{"formula": "ZrNbGe2S8", "sg": "Immm", "xc": "DFT (PBEsol)", "DOS near EF (about ±0.4 eV) [states/eV per atom]": 0.282}
{"formula": "Ti3Cu2Al", "sg": "Pmmn", "xc": "DFT (r2SCAN)", "DOS near EF (about ±0.4 eV) [states/eV per atom]": 0.537}
{"formula": "Ga3N2P", "sg": "P3m1", "xc": "PBE+SOC", "DOS near EF (about ±0.4 eV) [states/eV per atom]": 0.050}
{"formula": "Zr6CN5", "sg": "P2/m", "case": "uniaxially strained by +3.6% along [100]", "xc": "SCAN", "DOS near EF (about ±0.4 eV) [states/eV per atom]": 0.293}